r2SCAN ΔSCF on r2SCAN+rVV10 geometries predicts that a surface Mo atom (bonded to 2 O and 10 Mo, and to C of the adsorbate; 1.1 Å below the adsorbate-free surface's top heavy atom) beside reacted ZnEt2 (split into C2H5Zn (on Mo) and C2H5 (on Mo)) on Mo(110), with half a layer of O in threefold hollows (2×1) (coverage 0.89 per nm²) (remark: its lab check passed, but had no case like this; other products may be lower) has a Mo 3d5/2 core-level binding energy relative to E_F (calibrated against one experimental peak) of 228.37 eV, a XPS chemical shift of Mo 3d5/2 from the substrate component of 0.47 eV, an initial-state contribution to the Mo 3d5/2 core-level shift relative to the substrate peak of 0.54 eV and a Mo 3d5/2 final-state shift vs. the substrate line of -0.07 eV.